{"formula": "rubidium chloride (RbCl)", "sg": "R-3m", "xc": "PBEsol", "G_Hill [GPa]": 11.68, "VRH Young's modulus [GPa]": 29.41, "elastic tensor component C11 [GPa]": 35.01, "elastic tensor component C12 [GPa]": 11.35, "elastic tensor component C13 [GPa]": 14.60, "elastic tensor component C33 [GPa]": 31.73, "expt.": "RbCl (NaCl structure, Fm-3m): Young's modulus = 19.73 GPa (polycrystal, 298 K, Voigt-Reuss-Hill average of single-crystal constants, from single-crystal elastic constants); RbCl (cubic, Fm-3m): shear modulus = 7.5 GPa (293 K, polycrystal average from single-crystal data)"}
{"formula": "potassium nickel fluoride (K2NiF6)", "sg": "Fm-3m", "xc": "PBEsol", "G_Hill [GPa]": 12.14, "VRH Young's modulus [GPa]": 31.08, "elastic tensor component C11 [GPa]": 38.53, "elastic tensor component C12 [GPa]": 16.04, "elastic tensor component C44 [GPa]": 12.77}
{"formula": "TiMoCu2", "sg": "Pmmm", "xc": "PET-OMat-S (machine-learned potential)", "G_Hill [GPa]": 52.74, "VRH Young's modulus [GPa]": 142.4, "polycrystalline Poisson's ratio ν (Hill average)": 0.350, "longitudinal wave speed cL in a polycrystal [km s⁻¹]": 5.316, "isotropic aggregate VS [km s⁻¹]": 2.556, "Debye temperature from elastic constants [K]": 355.6}
{"formula": "In2GaAs2Sb", "sg": "I-4m2", "xc": "PBEsol", "G_Hill [GPa]": 25.97, "VRH Young's modulus [GPa]": 67.03, "elastic tensor component C11 [GPa]": 92.29, "elastic tensor component C12 [GPa]": 26.03, "elastic tensor component C13 [GPa]": 41.56, "elastic tensor component C33 [GPa]": 76.93}